DFT results

Q: What does HSE06 ΔSCF on r2SCAN+rVV10 geometries give for a C atom (in C13H17Hf; bonded to H, 2 C and Hf; one of 8 alike) of the adsorbed product of the step O-H* + Hf(MeCp)2Me(OMe) → O-Hf(MeCp)2Me* + MeOH on α-cristobalite SiO2 (101) with silanol number α_OH = 4.9 nm⁻² (single silanols) (coverage 0.61 per nm²) (remark: not checked against measurements; the product may have lower forms)?
A: The core-level C 1s binding-energy shift (relative to C bonded to H, 2 C and Hf in gaseous Hf(MeCp)2Me(OMe), 1.42, 1.42 and 2.50 Å from its heavy neighbours) is 0.27 eV.

Task: estimate the PBEsol ΔSCF on r2SCAN+rVV10 geometries result for a C atom (in C8H25N4Ti, which has no bond to the surface; bonded to 3 H and N; one of 8 alike) of reacted Ti(NMe2)4 (turned into C8H25N4Ti (with H from the slab, with no bond to the surface)) on H-covered Ru(0001) (θ = 1 ML, fcc sites) (coverage 0.99 per nm²) (remark: not checked against measurements; other products may be lower; the hole is probably overscreened in this small cell; a charge-transfer final state, so the main line may lie higher).
Answer: C 1s core-electron binding energy shift (ΔCEBE) referenced to C attached to 3 H and one N in gaseous Ti(N(CH3)2)4 after addition of the work function of the surface without adsorbates 0.94 eV

Task: estimate the PBEsol ΔSCF on r2SCAN+rVV10 geometries result for a C atom (bonded to 3 H and C) of intact adsorbed EtOH on OH-terminated amorphous HfO2 (6.7 OH nm⁻²) (coverage 0.84 per nm²) (remark: not checked against measurements; one small patch, and a learned potential made the glass).
Answer: core-level C 1s binding-energy shift (relative to C bonded to 3 H and C in gaseous EtOH) -1.13 eV

Task: estimate the r2SCAN ΔSCF on r2SCAN+rVV10 geometries result for a C atom (bonded to 3 H and N; one of 6 alike) of intact adsorbed ZrCp(NMe2)3 on a-Si3N4 with 4.3 NH2/nm² and 4.3 NH/nm² (coverage 0.86 per nm²) (remark: not checked against measurements; one small patch, and a learned potential made the glass; the surface is metastable, as it has a lower form; partly dissociated, with a bond stretched by over 18%; a bond of the surface opens).
Answer: C 1s XPS peak shift on the binding-energy scale, referenced to the C site bonded to 3 H and N in the gas-phase ZrCp(NMe2)3 precursor -0.72 eV, initial-state part of the C 1s shift (relative to C bonded to 3 H and N in gaseous ZrCp(NMe2)3) 0.09 eV and final-state (screening) part of the C 1s shift (relative to C bonded to 3 H and N in gaseous ZrCp(NMe2)3) -0.81 eV

Q: What does HSE06 ΔSCF on r2SCAN+rVV10 geometries give for a C atom (in a molecule with no bond to the surface; bonded to 3 H and N; one of 2 alike) of intact adsorbed SiMe3(NMe2) on OH/H-terminated Si(100)-(2×1) (one of each per dimer, all OH on the same side of the dimer row) (coverage 0.85 per nm²) (remark: not checked against measurements)?
A: The C 1s binding energy shift vs. C bound to 3 H and N in gas-phase DMATMS is -0.78 eV.

Task: estimate the r2SCAN ΔSCF on r2SCAN+rVV10 geometries result for a C atom (bonded to H and 2 C, and to 3 Mo of the surface; one of 2 alike) of intact adsorbed MgCp2 on clean Mo(110) surface (coverage 0.89 per nm²) (remark: not checked against measurements; partly dissociated, with a bond stretched by over 18%).
Answer: core-level C 1s binding-energy shift (relative to C bonded to H, 2 C and Mg in gaseous MgCp2, after adding the adsorbate-free surface's work function) -0.71 eV, initial-state part of the C 1s shift (relative to C bonded to H, 2 C and Mg in gaseous MgCp2, after adding the adsorbate-free surface's work function) 2.17 eV and final-state (screening) part of the C 1s shift (relative to C bonded to H, 2 C and Mg in gaseous MgCp2, after adding the adsorbate-free surface's work function) -2.88 eV

Q: What does HSE06 ΔSCF on r2SCAN geometries give for C on Al's site next to a vacancy of Al in α-Al2O3 (R-3c) (charge -2, atom: C with 3 O at 1.29 Å, part of the defect) (remark: such values missed their lab check)?
A: The ΔE_B(C 1s) relative to C_Al (q = +1) is -0.91 eV.